First-principles data

## scheelite-type hafnium germanate
r2SCAN, under hydrostatic pressure results
bulk modulus under hydrostatic pressure: 235 GPa

## LiCa3SbO6 (space group R-3c)
r2SCAN, under hydrostatic pressure results
bulk modulus under hydrostatic pressure: 99 GPa